When Ni_Pt (12-fold site) in CaPt7Bi2P2 (I4/mmm, No. 139) (1 of 14 replaced) is calculated with GGA-PBEsol, the mean density of states in a window of roughly ±0.4 eV centred on EF is 0.397 states/eV per atom. We ran HLE16 on a nanosheet of silver(I) tricyanomethanide (Ima2, No. 46) (1-layer) and found that its computed energy gap is 3.96 eV. When NpS2 (P4/nmm, No. 129) is calculated with GGA-PBEsol, the length of lattice vector a is 3.854 Å, the unit-cell edge length c is 7.425 Å, the crystal density is 9.070 g/cc, the avg. NN distance rNN is 2.751 Å and the separation of the closest pair of atoms is 2.725 Å. When a (110)-oriented surface of TiNbWAl (P4mm, No. 99) (9.2 Å thick film) is calculated with r²SCAN+D3(BJ)-ATM, the mean density of states in a window of roughly ±0.2 eV centred on EF is 0.741 states/eV per atom. When As substituting for Sn (site 5 of 7) in Sn7Ge6Si3 (P3m1) (1 in 21) is calculated with GGA-PBEsol, the mean density of states in a window of roughly ±0.4 eV centred on EF is 0.221 states/eV per atom. When Ag_Ir (12-fold site) in Y2HfIr3 (P4/mmm, No. 123) (1 of 27 replaced) is calculated with r²SCAN+rVV10, the substitution energy is 1.15 eV. When C_N (next to 6 Ta) in Ta2MoN3 (P-6m2, No. 187) (1 of 12 replaced) is calculated with PET-OMAD-S (machine-learned potential), the substitution energy is 1.47 eV. When Ge substituting for As in LaAsO4 (I41/a) (1 in 4) is calculated with optB88-vdW, the total magnetization of the cell is 1 Bohr magnetons and the maximum local spin moment is 0.144 Bohr magnetons. We ran HISS on a (100)-oriented surface of Sr2ZnPAs (P2_1/m, No. 11) (7.0 Å thick film) and found that its conduction band minimum below the vacuum level is 2.34 eV. We ran LDA (VWN) on a (111) slab of Ir3Rh (t ≈ 9 Å, outermost Rh atoms replaced with Zr) (remark: doubtful) and found that its mean density of states in a window of roughly ±0.2 eV centred on EF is 0.903 states/eV per atom. We ran GGA-PBEsol on a (001)-oriented surface of LaIr4B4 (P4_2/n, No. 86) (4.0 Å thick film) and found that its computed energy gap is 0.00 eV. When Co_Nb[0] in NbMoCo4 (R-3m, No. 166) (36-atom simulation cell, with respect to the elemental phases) is calculated with GGA-PBEsol, the E_form is 1.13 eV. When a (11-20)-oriented surface of RuRh3Co2 (P3m1, No. 156) (4.0 Å thick film) is calculated with GGA-PBEsol, the mean density of states in a window of roughly ±0.2 eV centred on EF is 1.655 states/eV per atom, the spin polarisation in the vicinity of the Fermi level is -8.88 % and the maximum local spin moment is 1.974 Bohr magnetons. When Hg6SeSTe4 (Cm, No. 8) is calculated with GGA-PBEsol, the mixing enthalpy with respect to Cm Hg3SeTe2 and Cm Hg3STe2 is 0.417 meV atom⁻¹. We ran PET-OMat-S (machine-learned potential) on YNiGeSi (Cmcm, No. 63) (remark: without LO-TO splitting) and found that its ω_max(Γ) is 353 1/cm. When Ba2SrCaO4 (P4/mmm, No. 123) is calculated with SCAN+rVV10 (remark: doubtful: the cell and its end members may not have kept one structure), the mixing enthalpy with respect to Pm-3m Sr3CaO4 and Pm-3m Ba3CaO4 is 32.24 meV atom⁻¹. We ran optPBE-vdW on La2YRh4Sb3 (P-4m2, No. 115) and found that its mean density of states in a window of roughly ±0.4 eV centred on EF is 0.739 states/eV per atom. When As_B[0] (site 2 of 2) in Ga4B2As5Sb (P3m1, No. 156) (supercell size: 36 atoms) is calculated with MS-PBEl, the computed HOMO-LUMO gap is 0.000 eV. When a (010)-oriented surface of MgHg4Te5 (R3m, No. 160) (4.6 Å thick film) is calculated with GGA-PBEsol, the conduction band minimum below the vacuum level is 3.62 eV. When La3Ag5Zn6 (C2/m, No. 12) is calculated with r²SCAN+D4, the mean density of states in a window of roughly ±0.4 eV centred on EF is 0.545 states/eV per atom. We ran r²SCAN on Hf_V in Nb2V3Al (R-3m, No. 166) (1 of 12 replaced) and found that its substitution energy is 0.88 eV. When Ta_Hf (site 1 of 3) in Hf3SnO8 (P2, No. 3) (1 of 6 replaced) is calculated with HSE (remark: doubtful: it includes the strain energy of another functional's geometry), the substitution energy is 3.59 eV. When a (110)-oriented surface of ScCuSe2 (C2/m, No. 12) (11.1 Å thick film) is calculated with r²SCAN, the surface formation energy is 0.62 J m-2. When a (100)-oriented surface of V3Mo8 (C2/m, No. 12) (4.7 Å thick film) is calculated with HSE (remark: doubtful: it includes the strain energy of another functional's geometry), the surface formation energy is 3.37 J m-2.